When a vacant In lattice site in rhombohedral ZnInGaO₄ (R3m, rhombohedral) (ordered host, defect charge -3, carrier scattering of phonons omitted, direction-averaged) is calculated with PBEsol (partly with r2SCAN force constants) + T-matrix and Boltzmann transport (remark: the same calculation in r2SCAN missed its lab check on dopants that give free carriers; the defect's scattering is probably a little low; the real, disordered material conducts heat much less well; a lower structure may have been missed; this charge state may not be the stable one), the lattice heat conductivity for 1 × 10¹⁷ defects per cubic centimetre at 300 K is 23.2 W/(m K), the lattice thermal conductivity (LTC) with 1 × 10^18 defects/cm^3 at T = 300 K is 23.1 W/(m K), the κph (T = 300 K, n_def = 1 × 10¹⁹ cm⁻³) is 21.8 W/(m K), the phonon thermal conductivity at 300 K and a defect density of 1 × 10²⁰ cm⁻³ is 15.6 W/(m K) and the lattice thermal conductivity at 300 K for a defect concentration of 1 × 10²¹ cm⁻³ is 6.72 W/(m K).

When a gadolinium substitutional on silicon in 3C-SiC (F4̄3m, cubic) (defects of charge -1 at 1 × 10²⁰ cm⁻³, no scattering by free electrons or holes) is calculated with HSE06 (partly with r2SCAN force constants) + T-matrix and Boltzmann transport (remark: the same calculation in r2SCAN missed its lab check on dopants that give free carriers; the defect's scattering is probably a little low; from a small supercell, whose images affect the defect strongly), the κ_lat at 300 K with the defect modeled as a pure force-constant perturbation is 247 W/(m K).